Q: What does HSE12s give for V substituting for Ti in L12 TiPd3 in Pm-3m (1 in 8) (remark: doubtful)?
A: The electronic DOS in a window of about ±0.4 eV centered on the Fermi energy is 0.177 states/eV per atom and the M_tot per cell is 2.001 μB.

Q: What does HISS give for Ga substituting for Pt (site 2 of 3) in Sr2Pt4NiGe3 in P-4m2 (12.5% Ga)?
A: The electronic DOS in a window of about ±0.4 eV centered on the Fermi energy is 0.442 states/eV per atom.

Q: What does r²SCAN give for neutral N_i in triclinic Sr3PtSn3 in P-1, #2 (simulation box of 28 atoms)?
A: The electronic DOS in a window of about ±0.4 eV centered on the Fermi energy is 0.406 states/eV per atom.

Task: estimate the r²SCAN result for Au_Si (site 2 of 3) in orthorhombic Nb5Si3 in Fmmm, #69 (1 in every 12 substituted).
Answer: electronic DOS in a window of about ±0.4 eV centered on the Fermi energy 0.359 states/eV per atom

Task: estimate the optPBE-vdW result for Hf substituting for La in La2Pt3Ga4Al in P-4m2 (1 in 8).
Answer: electronic DOS in a window of about ±0.4 eV centered on the Fermi energy 0.551 states/eV per atom

Task: estimate the HSE result for TaMo2MnRu2 in I4/mmm.
Answer: electronic DOS in a window of about ±0.4 eV centered on the Fermi energy 0.588 states/eV per atom

Q: What does HSE give for rhombohedral LaIrNi2 in R3m, #160?
A: The electronic DOS in a window of about ±0.4 eV centered on the Fermi energy is 0.432 states/eV per atom.

Task: estimate the GGA-PBEsol result for neutral V_Pd (11-fold site) in monoclinic PtPdSi in Cm, #8 (simulation box of 27 atoms).
Answer: electronic DOS in a window of about ±0.4 eV centered on the Fermi energy 0.212 states/eV per atom